Simulation summary

| crystal | symmetry | case | functional | remark | result |
|---|---|---|---|---|---|
| zinc-blende Si₀.₅Ge₀.₅ | - | Co_Si, an ordered alloy, charge 0, spin 1/2, about C3v symmetry, nucleus: Co with 4 Ge at 2.35 to 2.40 Å, part of the defect and with the most spin | DD-PBE0 on HSE06 geometries | not checked against measurements; may be spin-contaminated | quadrupolar coupling constant C_Q of ⁵⁹Co -51.5 MHz |
| monoclinic ZrO₂ | P2₁/c | nearest-neighbor N_O–Mg_Zr pair, charge +2, at a 3-fold site of O, C1 symmetry, local vibrational mode: the highest of 2, mainly a stretch of O-N | DFT (r2SCAN) | its lab check passed, but had no case like this | isotopic shift in harmonic frequency on replacing the defect's ¹⁴N with ¹⁵N -20.6 cm⁻¹; ¹⁶O → ¹⁸O isotope shift of the harmonic frequency for an O atom 1.31 Å from the defect N atom -25.2 cm⁻¹ |
| amorphous Al2O3 between Mo(110) electrodes with 6.2 more O per nm² | - | Mo atom (bonded to 1 O at 2.10 Å, 1 C at 2.28 Å and 8 Mo at 2.61 to 3.26 Å; bonded to the added C; in the electrode's outer plane) at C on O's site (0.9 Å outside the electrode's outer plane) in a stack | r2SCAN ΔSCF | atoms' shifts narrowly missed their lab check; one small model of the interface; the stack has a lower, rebuilt form; includes a wider rearrangement of the stack; atoms move off their sites | Mo 3d5/2 BE (vs. E_F, calibrated to one measured line) 228.10 eV; Mo 3d core-level shift relative to the mean binding energy inside the defect-free electrode 0.04 eV |
| rhombohedral perovskite AlLaO<sub>3</sub> | - | Bi atom occupying an Al lattice site, M<sub>tot</sub> = 1 μ_B at q = +1, M<sub>tot</sub> = 0 μ_B at q = 0 | HISS | one charge is never the lowest (negative U); such values missed their lab check | energy released on relaxing charge state +1 from the equilibrium geometry of charge state 0 to its own 1.37 eV; S (q = +1, from the q = 0 geometry) 52; ħΩ (charge +1, +1/0 configuration coordinate) 22 meV; energy released on relaxing charge state 0 from the equilibrium geometry of charge state +1 to its own 1.33 eV; S (q = 0, from the q = +1 geometry) 41; ħΩ (charge 0, +1/0 configuration coordinate) 27 meV |
| amorphous In-Ga-Zn oxide (In:Ga:Zn = 1:4:1) | - | O atom (bonded to 1 In, 1 Ga and 1 Zn at 1.84 to 2.04 Å), defect-free, quenched sample 4 | r2SCAN with semicore states | such values missed their lab check; a learned potential made the glass | ¹⁷O quadrupolar coupling constant C_Q 5.69 MHz |
| β-Si₃N₄(0001) covered with NH₂ (6.0 nm⁻²) and NH (6.0 nm⁻²) | - | band of the Si-N stretch of NH2 bonded to Si (3 modes per cell) at the reacting site before the step N-H* + SiPh(OMe)3 → N-SiPh(OMe)2* + MeOH, 1.5 nm² surface cell | DFT (PBEsol) | not checked against measurements; rough, from few k-points | infrared intensity per cell, sum of the two in-plane polarizations 320 km/mol |
| the reaction Rh(EtCp)(cod)* → Rh(cyclo[CH2CH2CHCHCH2CHCHCH])(EtCp)* + H* on Rh(111) precovered with 5.7 CO per nm² | - | 1.57 nm² cell, cod: 1,5-cyclooctadiene | rev-vdW-DF2 | this method missed its lab check on clean surfaces' barriers; the barrier may be too high, as the path starts above the reactants' lowest state | E_a from the adsorbed reactant 0.96 eV; coverage-induced shift of the transition-state energy from its clean-surface value, both relative to the gas phase -0.72 eV |
| amorphous indium gallium oxide with an atomic In:Ga ratio of 2:1 | - | O atom (bonded to 4 In; 3.10 Å from the defect) at an O vacancy holding one H (charge +1; as H on metal; the missing O was bonded to 4 In; nearest metals In at 2.0 Å, In at 2.2 Å, In at 2.3 Å, In at 2.6 Å and In at 3.6 Å) | DFT (r2SCAN) | such values missed their lab check; a learned potential made the glass | ¹⁷O quadrupolar coupling constant C_Q 2.38 MHz; asymmetry parameter η of the electric field gradient tensor 0.58 |
| clean CoSi₂(111) with the surface stacking sequence Si/Co/Si | - | Si atom (in Br2Si; bonded to 2 Br, and to Co and Si of the surface) of reacted SiBr4 (split into Br2Si (on Co and Si) and 2 × Br (on Co and Si)), adsorbed at a surface density of 0.91 × 10¹⁴ per cm² | RPBE ΔSCF on r2SCAN+rVV10 geometries | its lab check passed, but had no case like this; other products may be lower | Si 2p3/2 binding energy (referenced to the Fermi level, calibrated to one measured line) 100.54 eV; Si 2p3/2 CLS relative to the substrate component 1.04 eV |
| ZB GaAs | - | nearest-neighbor V_As–Ga_As pair, lowest-energy structure taken separately for each charge | DFT (r2SCAN) | - | relaxation volume in charge state 0 -7.9 Å3; minimum dE_f/dε over defect orientations for biaxial tensile strain in the (001) plane, charge state 0 33 meV/%; largest (most positive or least negative) strain derivative of the formation energy among defect orientations, (001) biaxial tension, q = 0 56 meV/%; minimum ∂E_form/∂ε over orientations, uniaxial tension along [110] with lateral relaxation, charge state 0 -45 meV/%; strain derivative of the defect formation energy for uniaxial stress along [110] (tensile strain positive), charge state 0, maximum over defect orientations 100 meV/% |
| HfO2 | Pca21 | Sr on Hf's site, charge -1, spin 1/2, about C1 symmetry, nucleus: O with 1 O at 2.07 Å and 4 Hf at 2.18 to 2.32 Å, 2.07 Å from the atom with the most spin | PBEsol on HSE06 geometries | this charge is never the stable one; the electron may be partly the host's own | ¹⁷O Fermi contact term -52.7 MHz; axial component of the ¹⁷O hyperfine tensor, (A∥ − A_iso)/2 -54.1 MHz; quadrupolar coupling constant χ of oxygen-17 -4.96 MHz; local spin population from Voronoi analysis 0.340 electrons |
| In-Ga-Zn oxide (amorphous, 1:3:6 metal atomic ratio) | - | O atom (bonded to 4 Zn; 3.49 Å from the defect) at an O vacancy holding one H (charge -1; as H on metal; the missing O was bonded to 1 Ga and 3 Zn; nearest metals Zn at 1.5 Å, Ga at 1.7 Å, Zn at 2.0 Å, Zn at 2.3 Å and Ga at 3.4 Å) | DFT (r2SCAN) | not checked against measurements; a learned potential made the glass; metals trap two of the electrons, and in HSE06 such forms are almost never as stable as charge +1; without the cell's charged background, about 0.2 eV higher per unit of positive charge; with the core hole its sign may differ | O 1s binding energy shift in the initial-state approximation, relative to the O mean in the pristine film 0.27 eV; change in the atom's initial-state O 1s binding energy on introducing the defect 0.05 eV |